Simulation summary

| compound | symmetry | method | modulus of rigidity (G) [GPa] | tensile modulus [GPa] |
|---|---|---|---|---|
| NaScHfO4 | Pmc2_1 | DFT-r2SCAN | 74 | 185 |